Computed values

Ga₂O₃(010) (β phase) with a hydroxylated surface of 5.8 terminal and 5.8 bridging OH per square nanometre, etch step HF(g) → F (on 1 Ga) + H (on 1 O) (HF splitting its H-F bond, starting over Ga and O), 1.37 nm² supercell by r²SCAN+rVV10 (remark: charges from the smooth valence density) → net atomic charge of the reacting Ga in the TS from Bader analysis 1.96 e, net atomic charge of the reacting O in the TS from Bader analysis -1.28 e, net atomic charge of the reacting F in the TS from Bader analysis -0.84 e, net atomic charge of the reacting H in the TS from Bader analysis 0.80 e
amorphous Ga-Zn oxide (Ga:Zn = 1:2), Zn atom (bonded to 4 O; 3.44 Å from the defect) at interstitial H (charge +1; as a hydroxyl; nearest metals Ga at 2.4 Å, Zn at 2.5 Å, Zn at 2.6 Å, Zn at 2.8 Å and Ga at 2.9 Å) by r²SCAN (remark: such values missed their lab check; a learned potential made the glass; includes a lasting rearrangement of the glass) → ⁶⁷Zn quadrupolar coupling constant C_Q 45.4 MHz, asymmetry parameter of the nuclear quadrupole interaction 0.45
4H-SiC, Be replacing Si neighboring Ge replacing Si, 4H polytype, charge -1, spin 1/2, on the hexagonal site of Si and the hexagonal site of Si, about C1 symmetry, nucleus: C with 1 Be at 1.83 Å, 2 Si at 1.84 Å and 1 Ge at 1.94 Å, 3.11 Å from the atom with the most spin by r²SCAN on HSE06 geometries (remark: in a test radical the isotropic part was over 25% off the all-electron value) → isotropic HFCC for ¹³C 28.1 MHz, dipolar ¹³C hyperfine coupling constant T (A∥ = a_iso + 2T) 9.07 MHz
pristine RuAl(110), ordered monolayer of the phosphonic acid C6H2F5O3P (R-PO(OH)2 → RPO3H* + ½ H2, R = pentafluorophenyl), coverage 3.99 molecules nm⁻², 2 per surface cell by rev-vdW-DF2 (remark: r2SCAN+rVV10's magnetism here may be an artefact) → mean count of surface attachment bonds 2.5 per molecule, bond length ⟨r(O_mol–Al_surf)⟩ 1.94 Å, bond length ⟨r(O_mol–Ru_surf)⟩ 2.33 Å
polar orthorhombic (Pca21) Hf₀.₅Zr₀.₅O₂ with Lu on 6.25% of the cation sites and compensating vacancies on 1.56% of the O sites, ε = +2% (biaxial), (001) film, Hf₁₅Zr₁₅Lu₂O₆₃ SQS supercell, uniform P reversal along the tetragonal-mediated path by r²SCAN (remark: not checked against measurements; the tetragonal structure is no minimum here, so the path may pass by others) → total energy change on polarization reversal with the dopant configuration frozen 9.8 meV per formula unit, switched charge density along c divided by two (P_s) 40.1 μC/cm²
Ba,Mo-codoped polar orthorhombic HfO₂ (Pca2₁) with 3.12% Ba and 3.12% Mo on the cation sites, cell and ions relaxed to zero stress, single Hf₃₀BaMoO₆₄ SQS cell by PBEsol (remark: not checked against measurements) → cell parameter a 5.252 Å, cell parameter b 5.043 Å, unit-cell edge c 5.070 Å
Pd in Fm3̄m, fully relaxed (111)[1̄1̄2] shear deformation by RPBE (remark: past the first instability in r2SCAN) → shear stress based on instantaneous area at a shear strain γ of 10.5% 3.36 GPa, shear stress based on instantaneous area at a shear strain γ of 14% 4.48 GPa, shear stress based on instantaneous area at a shear strain γ of 17.5% 5.34 GPa, shear stress based on instantaneous area at a shear strain γ of 21% 5.83 GPa, shear stress based on instantaneous area at a shear strain γ of 24.5% 6.06 GPa, shear stress based on instantaneous area at a shear strain γ of 28% 6.12 GPa
fluorinated m-HfO₂(001) with 7.6 bridging F/nm², Si atom (in H6NSi2; bonded to 3 H and N; one of 2 alike) of reacted trisilylamine (split into H6NSi2 (on Hf) and SiH3 (on O)), coverage 0.95 × 10¹⁴ cm⁻² by r²SCAN ΔSCF on r²SCAN+rVV10 geometries (remark: not checked against measurements; one of several forms of this termination; the surface is metastable, as it has a lower form; other products may be lower) → ΔE_B(Si 2p3/2) relative to gaseous SiH₃(NSi₂H₆) (reference Si bound to 3 H and N) -0.94 eV, silicon 2p3/2 initial-state core-level shift relative to Si bonded to 3 H and N in gaseous SiH₃(NSi₂H₆) 0.29 eV, ΔE_FS(Si 2p3/2) vs. Si(3 H, N) in SiH₃(NSi₂H₆)(g) -1.23 eV